{"formula": "antifluorite Na2Se", "xc": "HSE", "calculated direct gap Eg^dir [eV]": 2.98, "theoretical density [g/cm^3]": 2.65, "signed distance to the hull of all other phases (positive above) [meV/atom]": -243, "measured": "density = 2.625 g/cm³ (283 K)"}
{"formula": "Ba2CaBr6", "sg": "P-62m", "xc": "r²SCAN", "E_f [eV/atom]": -2.4}
{"formula": "BiMgSe2I", "sg": "C2/m", "xc": "r²SCAN", "ε_elec from r2SCAN": 7.98}
{"formula": "CaMg4Pb2Ge", "sg": "Amm2", "xc": "r²SCAN", "theoretical density [g/cm^3]": 4.77, "signed distance to the hull of all other phases (positive above) [meV/atom]": 116, "cohesive energy Ec [eV/atom]": 2.57, "DOS at the Fermi level [per eV per atom]": 0.38}